Calculated properties

Within r²SCAN, Cu₂S₂Se₂SiZn (No. 1) is found to have a hole mass (harmonic mean over directions) of 0.559 m_e.
CdMgSTe (No. 160) was studied in LDA, where its hole mass (harmonic mean over directions) equals 0.275 m_e.
Ge₂LiP₃ (No. 9) was studied in r²SCAN, where its hole mass (harmonic mean over directions) equals 0.286 m_e.
Within AM05, AgSSeY (No. 4) is found to have a hole mass (harmonic mean over directions) of 0.502 m_e.
Within optB88-vdW, Al₃As₂BP₂ (No. 35) is found to have a hole mass (harmonic mean over directions) of 0.339 m_e.
Ga5Al3Se7S (P3m1) (at 0.5 GPa) was studied in r2SCAN+D3(BJ), where its hole mass (harmonic mean over directions) equals 0.545 m_e.
C₄Cl₃CoGeO₄ (No. 146) (at 0.5 GPa) was studied in HSE06+D3(BJ) (remark: doubtful), where its hole mass (harmonic mean over directions) equals 8.760 m_e.
the lead tin magnesium telluride Pb₂Sn₂MgTe₅ (No. 160) was studied in r2SCAN-L, where its hole mass (harmonic mean over directions) equals 0.127 m_e.
Within r²SCAN, Mg₂Se₄Si (No. 164) is found to have a hole mass (harmonic mean over directions) of 4.139 m_e and a median energy of the optical transitions of 6.458 eV.
Within r²SCAN, SiGe (P-6m2) (+1.5% biaxial strain in the (10-10) plane) is found to have a hole mass (harmonic mean over directions) of 0.178 m_e, an energy relative to the unstrained cell of 5.623 meV/atom and a mean in-plane stress, positive in tension of 2.856 GPa.
Within BLYP, BGa₂N₃ (No. 44) is found to have a hole mass (harmonic mean over directions) of 0.502 m_e.
Within r2SCAN+D3(BJ), C₁₈H₁₆Cl₂N₄Pd (No. 2) (at 1.5 GPa) (remark: doubtful) is found to have a hole mass (harmonic mean over directions) of 4.878 m_e.
Within r2SCAN+D3(BJ), CH₇N₇O₄ (No. 7) (remark: doubtful) is found to have a hole mass (harmonic mean over directions) of 4.684 m_e.
Cd₅S₃Se₃Zn (No. 156) was studied in PBEsol+D3(BJ), where its hole mass (harmonic mean over directions) equals 0.217 m_e.
CCl3F3Si (C2/m) (at 3 GPa) was studied in LDA, where its hole mass (harmonic mean over directions) equals 2.023 m_e.
Fe₂O₁₂Te₃ (No. 14) was studied in HISS (remark: not the ground state; doubtful), where its hole mass (harmonic mean over directions) equals 2.092 m_e.